First-principles data

Within DFT (r2SCAN), Y5AgSe4 in C2/m is found to have a formation energy of -1.67 eV/atom.
Within r²SCAN+rVV10, BaLaAuSe3 in Cmcm is found to have a formation energy of -1.81 eV/atom.